Q: What does PBEsol + Landauer transport give for interstitially dissolved carbon at the asymmetric 22° boundary between (10 $\bar{9}$ $\bar{1}$ 7) and (5 $\bar{1}$1 6 7) facing planes in hcp ruthenium (101 sites prescreened with a machine-learned potential, this one at rank 31 from the most stable, 0.84 solute atoms per square nanometre) (remark: the same calculation in r2SCAN missed its lab check on pure metals' clean boundaries; the solute changed the boundary's structure)?
A: The Δγ$_{GB}$ (specific resistance change from the clean GB) is -0.015 fΩ m², the RA product is 0.652 fΩ m², the ⟨R⟩ for electrons impinging from the (10 $\bar{9}$ $\bar{1}$ 7) grain is 50.2 %, the ⟨R⟩ for electrons impinging from the (5 $\bar{1}$1 6 7) grain is 51.4 % and the area-normalised Landauer conductance, G/A is 0.7782 ×10¹⁵ S/m².